Computed values

formula & symmetry & case & theory & remark & result \\
\hline
diamond(111) fully terminated by H, one H per top-layer C atom & - & ordered monolayer of the alkene C6H12 (C-H* + R-CH=CH2 → C-CH2CH2R*, R = butyl), coverage 4.56 molecules nm⁻², 1 per surface cell & rev-vdW-DF2 & this kind of calculation missed its lab check & monolayer thickness (from the uncoated surface's top atom to the molecules', not counting H) 7.6 Å \\
germanium-I & - & substitutional nitrogen next to the fluorine interstitial (N_{Ge}–F_{i}), at the measured lattice, charge 0, C1 but nearly Cs symmetry, local vibrational mode: the 4th highest of 4 & r2SCAN & the structure may be metastable in r2SCAN & isotope shift of the harmonic wavenumber (¹⁵N in place of ¹⁴N at the defect's N) -9.4 cm-1 \\
adsorbed Rh(CH2CHCH2)3 on Rh(111) with preadsorbed H at 5.1 atoms/nm² & - & supercell area of 1.57 nm² & RPBE//rev-vdW-DF2 & the same calculation in rev-vdW-DF2 missed its lab check on clean surfaces & adsorption energy (negative if bound) 0.54 eV \\
F-terminated m-HfO2(-111) (18.3 F nm⁻²) & - & reaction Hf(OiPr)* + 3 F* → Hf vacancy + HfF3(OiPr)(g) at a top Hf atom (originally bonded to 6 F; already out on the surface, 6.3 Å from its lattice site), 1.31 nm² supercell with the surface rebuilt & rev-vdW-DF2//r2SCAN+rVV10 & not checked against measurements; a state may be metastable; the surface has many rebuilt forms, and lower ones may exist; the surface is metastable, as it has a lower form & desorption energy of the etch product 1.96 eV \\
an As dangling bond (backed by two Ga and one As) with added F near the interface of Al2O3 on As-terminated GaAs(001) & - & 1.2 Å into the GaAs from interface 2, the lower As-terminated (001) face of GaAs against Al2O3 & r2SCAN & one site in one model; shallow levels aren't counted; a lower structure may be missing; the passivant doesn't stay bonded at the defect; the defect moves or rebonds away from this site; its depth differs with its charge & stable charge with the Fermi level at the VBM of GaAs 0.00 e; stable charge with the Fermi level at the CBM of GaAs -2 e \\
second intermediate (Int2) for OH⁻ attack on Si(GeH3)(OH)2-GeH3 (a cluster representing SiGe) leading to Si–Ge bond rupture in water & - & no further explicit waters, etchant at 1 mol/L, associative path; at this point: with the bond broken and a new group on the center & ωB97M-V/SMD//B3LYP-D4 & - & intrinsic atomic orbital charge on the central Si 1.59 e; intrinsic atomic orbital charge on the leaving Ge -0.41 e \\
AlN(0001) with F:Al(top) = 3:4 & - & ligand transfer F* + Hacac → acac* + HF, which hands acac to a top Al atom (originally bonded to 3 N and 3 F), 1.33 nm² supercell & transition-state theory on rev-vdW-DF2//r2SCAN+rVV10 & r2SCAN+rVV10 missed its lab check on barriers; a bond has opened before the start, over an unknown barrier; the barrier may be largely the molecule's release from another site; the polar slab has an unscreened field; the products lie above the transition state & log10 of the rate constant of crossing the barrier in s⁻¹ (from the adsorbed state, 150 °C) 6.7; log10 of the rate constant of crossing the barrier in s⁻¹ (from the adsorbed state, 250 °C) 7.9; log10 of the rate constant of crossing the barrier in s⁻¹ (from the adsorbed state, 350 °C) 8.7 \\
a-InGaZnO4 terminated by OH at an areal density of 6.9 nm⁻² & - & those unreacted O-H bonds that were held in place (5 per cell) around the step O-SiH2(NHtBu)* + H2O → O-SiH2(OH)* + tBuNH2 (earlier: SiH2(NHtBu)2 binds at O-H and loses NHtBu as tBuNH2), 1.2 nm² surface cell & finite-field PBEsol & not checked against measurements; one small patch, and a learned potential made the glass; each bond is taken as a local mode & summed infrared intensity of their stretches (before the step, field normal to the surface) 58 km/mol \\
amorphous Ga2O3 & - & Ga atom (bonded to 4 O; 3.79 Å from the defect) at an O vacancy holding one H (charge -1; as H on metal; the missing O was bonded to 3 Ga; nearest metals Ga at 1.4 Å, Ga at 1.7 Å, Ga at 2.1 Å, Ga at 3.1 Å and Ga at 3.5 Å) & r2SCAN & not checked against measurements; a learned potential made the glass; metals trap two of the electrons; without the cell's charged background, about 0.2 eV higher per unit of positive charge; with the core hole its sign may differ & initial-state Ga 1s binding-energy shift (relative to its element's mean in the defect-free film) -0.17 eV; initial-state Ga 1s binding-energy shift (relative to the same atom without the defect) -0.06 eV \\
amorphous InGaO_x (In/Ga = 2/1) & - & O atom (bonded to 2 In and 2 Ga; 2.84 Å from the defect) at an O vacancy holding one H (charge -1; as H on metal; the missing O was bonded to 3 In and 1 Ga; nearest metals In at 1.9 Å, Ga at 2.1 Å, In at 2.1 Å, In at 2.6 Å and In at 3.3 Å) & LAK on r2SCAN geometries & such values missed their lab check; a learned potential made the glass; the structure isn't a minimum in HSE06; it may ionize in a larger cell; metals trap two of the electrons, and in HSE06 such forms are almost never as stable as charge +1 & quadrupole coupling C_Q of ¹⁷O 2.28 MHz \\
•Ge≡Ge3 defect near the SiO2/Ge(001) interface & - & 1.1 Å into the Ge from interface 2, total charge 0, reaction: Ge• + H2O → Ge-OH + H & LC-ωPBE & one path at one site in one model; the released atom ends up bonded, not free; a higher saddle may be missing; not checked against measurements & forward barrier 1.74 eV; reverse barrier 0.76 eV \\
rhombohedral barium titanium oxide & - & vanadium substitutional on titanium & HSE06 & the carriers may be the host's own; a charge may not be stable; this method missed its lab check & lowest stable charge -3 e \\
HfSiO4 & I41/amd & Mn on Hf's site, net spin 3 μB at charge 0 and 4 μB at charge -1 & DD-r2SCAN & such values missed their lab check & relaxation energy (charge 0, from the geometry of charge -1) 1.19 eV; Huang Rhys factor (charge 0, from the geometry of charge -1) 24; effective phonon energy (charge 0, along the 0/-1 configuration coordinate) 42 meV; relaxation energy (charge -1, from the geometry of charge 0) 1.45 eV; Huang Rhys factor (charge -1, from the geometry of charge 0) 39; effective phonon energy (charge -1, along the 0/-1 configuration coordinate) 32 meV \\
Ni3Si & Pm-3m & In migration by the vacancy mechanism, starting from In on Ni's site and a vacancy of Ni, whose lowest pair has In moved to Si's site & r2SCAN & not checked against measurements; an upper bound; activation energies built on it missed their lab check & migration barrier (in all three dimensions) 1.41 eV; top of the highest hop in which the guest moves (above the lowest guest-vacancy pair) 0.53 eV \\
amorphous 2:1:1 indium-gallium-zinc oxide & - & O atom (neighbours Ga at 1.81 Å (which has 4 O), In at 2.11 Å (5 O), In at 2.13 Å (5 O)), quenched sample no. 5, free of defects, convolved with a 1 eV broadening function, energies calibrated on the observed peak of ZnO & r2SCAN with a full core hole & such values missed their lab check; a learned potential made the glass & onset of the O K-edge absorption (where the cross-section reaches 0.25 Mb) 531.80 eV; centroid of the O K-edge absorption (over 528 to 548 eV) 538.72 eV; peak energy of the O K-edge absorption (1st of 4 peaks) 533.1 eV; peak energy of the O K-edge absorption (2nd of 4 peaks) 538.0 eV; peak energy of the O K-edge absorption (3rd of 4 peaks) 539.4 eV; peak energy of the O K-edge absorption (4th of 4 peaks) 543.5 eV \\
Cl-covered Si(001)-2×1 & - & reaction P(SiH3)3(g) + Cl* → P(SiH3)2* + SiH3Cl(g) (exchange with a surface group; the two bonds swap partners) at a surface Si atom, 2.36 nm² cell & rev-vdW-DF2//r2SCAN+rVV10 & not checked against measurements; includes a rearrangement after desorption & overall barrier (largest rise from any state to a later one, desorption included) 1.18 eV \\
hydroxylated monoclinic (-111) HfO2 with surface densities of 2.3 × 10¹⁴ cm⁻² terminal OH, 2.3 × 10¹⁴ cm⁻² bridging OH and 2.3 × 10¹⁴ cm⁻² H2O & - & C atom (bonded to H and 2 C; one of 5 alike) of intact adsorbed aniline, areal coverage of 0.76 per square nanometer & r2SCAN ΔSCF on r2SCAN+rVV10 geometries & not checked against measurements & core-level C 1s binding-energy shift (relative to C bonded to H and 2 C in gaseous aniline, a mean over 5 such atoms) -0.07 eV; initial-state part of the C 1s shift (relative to C bonded to H and 2 C in gaseous aniline, a mean over 5 such atoms) 0.94 eV; final-state (screening) part of the C 1s shift (relative to C bonded to H and 2 C in gaseous aniline, a mean over 5 such atoms) -1.01 eV \\
initially adsorbate-free Mo(100) slab with F added at an areal density of 5.1 nm⁻² & - & recoil ejection of MoF from the surface, kick along the outward normal to the group MoF as a whole with ligands that it shared with its neighbours, which has 9 Mo-Mo and 1 F-Mo bonds to the surface and whose Mo lies 1.48 Å below the highest atom, 0.79 nm² cell at 0 K & r2SCAN & - & mean length of its Mo-Mo bonds to the surface (before the kick) 2.91 Å; length of its F-Mo bond to the surface (before the kick) 2.14 Å; Mo-F bond length within the group (before the kick) 2.14 Å; total Bader charge of the group (before the kick) -0.45 e; Bader charge of the kicked Mo (before the kick) 0.24 e; mean Bader charge of the Mo bonded to it (before the kick) 0.14 e \\
beta-silicon nitride & - & vanadium substitutional on silicon, charge 0, spin 1/2, about Cs symmetry, nucleus: Si with 4 N at 1.71 to 1.74 Å, 3.01 Å from the atom with the most spin & HSE06 & the isotropic part lacks core polarization & principal ²⁹Si hyperfine value (smallest in size) -22.6 MHz; principal ²⁹Si hyperfine value (middle in size) -23.0 MHz; principal ²⁹Si hyperfine value (largest in size) -27.6 MHz \\
atomistic model 2 of the all-amorphous SiO2-on-InGaZnO4 stack & - & added F atom (bonded to 1 Ga at 1.85 Å; 4.0 Å into the amorphous InGaZnO4 from the interface) at an O vacancy with added F (charge +1; 4.0 Å into the amorphous InGaZnO4 from the interface) in a stack & HSE06 & one small model of the interface; includes a wider rearrangement of the stack; atoms move off their sites & intrinsic-atomic-orbital (IAO) charge of F (ground state) -0.55 e \\
the reaction AlH3Br* → AlH2Br* + H* on Al-terminated D023-ZrAl3(110) & - & - & r2SCAN+rVV10//rev-vdW-DF2 & this method puts whole depositions too far uphill & reaction energy (each species adsorbed separately) -0.30 eV \\
the aqueous cleavage of the Ge-O bond of Ge(GeH3)3-OGeH3 (a cluster model of germanium's native oxide) by acid hydrolysis with H3O⁺ & - & 3 further explicit waters, etchant at 1 mol/L, associative path & ωB97M-V/C-PCM//B3LYP-D4 & this method missed its lab check; rough, as its top isn't a saddle & Gibbs energy barrier at 25 °C (largest rise from the reactants or any minimum reached first) 50.2 kJ/mol; log10 of the Eyring rate per bond in s⁻¹ (25 °C, 1 mol/L of etchant) 4.0 \\
reactant complex of the gas-phase oxidative addition Cu(acac) + SiH2Cl2 → CuH(SiHCl2)(acac) & - & singlet; acac: acetylacetonate & ωB97X-D3(BJ) & - & Si-H distance (bond that the reaction breaks) 1.47 Å; Si-H Mayer bond order (bond that the reaction breaks) 0.95; Cu-Si distance (bond that the reaction forms) 3.23 Å; Cu-Si Mayer bond order (bond that the reaction forms) 0.00; Cu-H distance (bond that the reaction forms) 3.86 Å; Cu-H Mayer bond order (bond that the reaction forms) 0.00 \\
TiAl & P4/mmm & free-standing 1.01 nm diameter [100] nanowire, indices of the four-atom cell, 20 atoms per repeat, as Al10Ti10, 300 K, current along the wire & RPBE on rescaled r2SCAN geometries & not checked against measurements & ballistic conductance (Fermi level shifted by -0.2 eV) 3.14 G₀; ballistic conductance (Fermi level shifted by -0.1 eV) 3.35 G₀; ballistic conductance (Fermi level shifted by +0.1 eV) 2.90 G₀; ballistic conductance (Fermi level shifted by +0.2 eV) 3.29 G₀ \\
anatase (titania) & - & zinc substitutional on titanium (ZnTi), charge -1, spin 1/2, about C2v symmetry, nucleus: Ti with 6 O at 1.84 to 2.07 Å, 2.07 Å from the atom with the most spin, mean of 2 alike & r2SCAN on HSE06 geometries & this charge is never the stable one; in a test radical the isotropic part was over 25% off the all-electron value & isotropic ⁴⁷Ti hyperfine coupling a 4.97 MHz; axial ⁴⁷Ti hyperfine coupling b (A∥ = a + 2b) -0.23 MHz \\
gas-phase reaction of Rh(C2H4)2(acac) with PH3 to give RhH(C2H4)2(acac)(PH2) & - & acac: acetylacetonate & r2SCAN-D4//ωB97X-D3(BJ) & the same calculation in ωB97M-V missed its lab check on activation energies & activation enthalpy at 298 K (from separated reactants, singlet path) 33.7 kJ/mol \\
bare θ-TaN(0001), Ta termination & - & ordered monolayer of the thiol C6H6S (R-SH → RS* + ½ H2, R = phenyl) & optB88-vdW on rev-vdW-DF2 geometries & this kind of calculation missed its lab check; at one density or more, a ring has leant over, and binds through its carbons & packing density with the lowest energy per molecule (out of 3.36, 3.84 and 4.48) 3.36 molecules/nm² \\
disilicon dinitride oxide & - & N knock-on, sinoite structure, c < b < a, PKA bonded to 3 Si, 200-atom supercell, 0 K, recoil along [0.24 -0.08 -1], 35° from the direction to a bonded neighbor, impact parameter 1.0 Å with the Si atom 1.4 Å ahead, single trajectory, PKA energy 20.6 eV & RPBE on r2SCAN geometries & not checked against measurements & energy stored in the relaxed damage 2.11 eV \\
tetragonal TiAlN2 & I4_1/amd & sulfur interstitial migration, S on the N site with that N atom displaced, slowest direction, along [001] & r2SCAN+rVV10 + harmonic transition-state theory on rescaled r2SCAN geometries and vibrations & not checked against measurements; the small cell strains the interstitial, raising its energy; the small cell strains the saddle, raising its energy; one saddle of the network is mostly a move of host atoms, with an assumed prefactor; a lower path may have been missed; most of the impurity would be trapped at vacancies, so a measured diffusivity would be lower & log10 of the diffusivity in m²/s (100 °C) -57.9; log10 of the diffusivity in m²/s (400 °C) -34.9; log10 of the diffusivity in m²/s (800 °C) -24.3; activation energy of diffusion (Arrhenius slope at 400 °C) 3.80 eV; log10 of the diffusion prefactor D0 in m²/s (400 °C) -6.4 \\
F-43m GaSb containing 5.5×10²⁰ cm⁻³ of Te_Sb defects (3.12% of Sb sites) & - & periodically repeated neutral impurity, at the pure host's r2SCAN+rVV10 lattice constants, SOC not included & TASK on r2SCAN geometries & the same calculation in HSE06 missed its lab check & calculated change in the band gap (undoped host with as many electrons in jellium) -0.003 eV \\
iodine replacing one silicon atom 2.8 Å beneath the C54-phase TiSi2(131) surface terminated by silicon and titanium & - & cell edges a₀ < b₀ < c₀ & BEEF-vdW on rescaled rev-vdW-DF2 geometries & the same calculation in rev-vdW-DF2 missed its lab check on pure metals & substitution energy (I taken from gaseous HI minus ½ H2, Si returned to solid Si) 2.63 eV; segregation energy (from the like site 4.6 Å deep, negative if this site is favored) 0.09 eV \\
Ru(cyclo[C(CHCH3)CHCHCHCH]) adsorbed on Ru/Si-terminated CsCl-type RuSi(110) precovered with 12.3 Si per nm² & - & supercell area of 0.97 nm² & RPBE//rev-vdW-DF2 & the same calculation in rev-vdW-DF2 missed its lab check on clean surfaces; the surface itself rearranges & formation energy (against Ru(s), CH4(g) and H2(g)) 8.44 eV; change in adsorption energy from the clean surface (positive if weaker) -0.59 eV \\